Simulation summary

Task: estimate the LDA on r2SCAN+rVV10 geometries result for an unsupported 6-cation-layer (100) slab cleaved from ferroelectric o-Hf0.5Zr0.5O2 (Pca21) (polarization along the c axis, alternating Hf/Zr layers, coverage of 2 NH3 per 26 Å² on each surface) (remark: not checked against measurements).
Answer: surface energy (mean of both faces, relative to the crystal and free NH3 at 0 K) 0.23 J/m² and energy relative to the bulk monoclinic (P21/c) phase and free NH3 at 0 K 104.0 meV per cation